Calculated properties

r2SCAN+rVV10 predicts that P6$_{3}$/mmc C (0001) on I4/mcm TlInTe$_{2}$ (100) (remark: this method failed a lab check: work of separation) has a work of interfacial separation of 0.201 J/m^2. r2SCAN+rVV10 gives C2/m Y$_{2}$Si$_{2}$O$_{7}$ (110) on P$\bar{1}$ CaGe$_{2}$O$_{5}$ (10$\bar{1}$) a work of interfacial separation of 1.42 J/m^2, a minimum distance across the interface d$_{min}$ of 2.17 Å and an interfacial dipole energy of 0.892 eV. r2SCAN+rVV10 predicts that Im$\bar{3}$m Li (100) on P2$_{1}$3 PdGa (100) has a work of interfacial separation of 1.92 J/m^2, a minimum distance across the interface d$_{min}$ of 2.52 Å and a work function of the film minus that of the substrate of -1.50 eV. r2SCAN+rVV10 predicts that Cu(111) on AlF3(11−20) (rhombohedral trifluoride structure) (remark: this method failed a lab check: a work of adhesion's change between two substrates) has a work of separation (WoS) of 0.300 J/m^2, a work of adhesion W$_{ad}$ (at most 2γ_metal) of 0.302 J/m^2 and an angle of contact of 147 degrees. r2SCAN+rVV10 gives I4$_{1}$/amd Mg$_{2}$NF (001) on Fd$\bar{3}$m Ge (110), fit 3 a work of interfacial separation of 0.785 J/m^2, a minimum distance across the interface d$_{min}$ of 2.04 Å and an interfacial dipole energy of -2.00 eV. r2SCAN+rVV10 gives Pnma ThS$_{2}$ (001) on R$\bar{3}$m YOF (0001) a work of interfacial separation of 0.619 J/m^2, a minimum distance across the interface d$_{min}$ of 2.27 Å and an interfacial dipole energy of 1.27 eV. r2SCAN+rVV10 predicts that Fd-3m C(100) on P63/mmc Na3P(0001), fit 3 has a work of interfacial separation of 0.472 J/m^2, a minimum distance across the interface d$_{min}$ of 2.63 Å and an interfacial dipole energy of 1.79 eV. r2SCAN+rVV10 predicts that Fd$\bar{3}$m Ge (100) on F$\bar{4}$3m TmNiSb (100) has a work of interfacial separation of 1.84 J/m^2, a minimum distance across the interface d$_{min}$ of 2.22 Å and an interfacial dipole energy of 0.732 eV.